DFT results

With r2SCAN+rVV10//rev-vdW-DF2, we obtain for MoF on F-precovered Mo(110) (3.6 F/nm²) (lateral cell area: 1.12 nm²) (remark: the same calculation in rev-vdW-DF2 missed its lab check on clean surfaces) an E_form (ref. Mo(s), HF(g), H2(g)) of -0.49 eV and a weakening of adsorption relative to the clean surface (positive if weaker) of -0.07 eV.

Calculations on an O atom (bonded to 3 Ga; 3.12 Å from the defect) at an O vacancy holding one H (charge -1; as H on metal; the missing O was bonded to 3 Ga; nearest metals Ga at 1.3 Å, Ga at 1.6 Å, Ga at 2.6 Å, Ga at 3.5 Å and Ga at 3.5 Å) in Ga2O3 in the amorphous phase with LAK on r2SCAN geometries (remark: such values missed their lab check; a learned potential made the glass; metals trap two of the electrons, and in HSE06 such forms are almost never as stable as charge +1) yield a ¹⁷O quadrupolar coupling constant C_Q of 4.51 MHz.

With HSE, we obtain for polar orthorhombic (Pca21) HfO2 with Er on 6.25% of the cation sites and compensating vacancies on 1.56% of the O sites (stress-free, one quasi-random Hf30Er2O63 cell, single domain, axis 1 the long one and 3 along the polarization as counted from fluorite) (remark: not checked against measurements) a stiffness coefficient C11 of 361 GPa, a stiffness coefficient C22 of 403 GPa, a stiffness coefficient C33 of 401 GPa, a stiffness coefficient C23 of 130 GPa, a stiffness coefficient C13 of 106 GPa and a stiffness coefficient C12 of 141 GPa.

With scalar-relativistic CCSD(T), we obtain for an isolated pair of neutral Ir and Bi atoms (lowest electronic state found, relative to the separate atoms) (remark: not checked against measurements; lacks spin-orbit coupling, which matters here) an interatomic potential at 2 Å of 0.293 eV, an interatomic potential at 2.2 Å of -2.299 eV and an interatomic potential at 2.4 Å of -2.768 eV.

With PBEsol on r2SCAN geometries, we obtain for F on O's site (2.0 Å into the orthorhombic Hf0.5Zr0.5O2 from the electrode's outer plane that the polarization points towards; nearest its centre are F at 0.0 Å, Hf at 2.1 Å and Hf at 2.2 Å) in a stack of orthorhombic Hf0.5Zr0.5O2 between TiN(111) electrodes with 5.6 more O per nm² (remark: atoms' shifts narrowly missed their lab check; one small model of the interface; the oxide has a head-to-head domain wall) an initial-state Zr 3d XPS shift produced by the defect at a single atomic site 3.4 Å from its center of 0.01 eV, an initial-state Ti 2p XPS shift produced by the defect at a single atomic site 3.5 Å from its center of -0.33 eV and an initial-state Hf 4f XPS shift produced by the defect at a single atomic site 3.6 Å from its center of -0.16 eV.

With LDA on r2SCAN+rVV10 geometries, we obtain for a shorted capacitor of polar (Pca21) Hf0.5Zr0.5O2 (001) between W(110) electrodes (8 cation planes thick, ordered alloy, bcc W strained to fit the film, abrupt single-domain model, polarization counted from cubic fluorite, with 1 O removed for each outermost cation at its top interface, polarized toward the top interface) (remark: not checked against measurements; includes any change in the interface's reconstruction) an energy relative to the stoichiometric interface (O2 reference at 0 K, uncorrected) of 5.05 eV per O removed.

Calculations on the (110) surface of Al3Ti in I4/mmm (outer planes as cut: AlTi/Al2/AlTi/Al2 at depths of 0.0/1.4/2.7/4.1 Å, axes: 3.8 × 3.8 × 8.6 Å) with optB88-vdW//rev-vdW-DF2 (remark: not checked against measurements) yield a surface formation energy (at mid-range chemical potentials) of 2.32 J/m².

Calculations on the elementary step Ir(CH2CHCH2)* + O* → Ir(CH2CCH2)* + OH* on Ir(211) with rev-vdW-DF2 (remark: this method puts whole depositions too far uphill) yield an energy of reaction with all species adsorbed separately of 0.11 eV.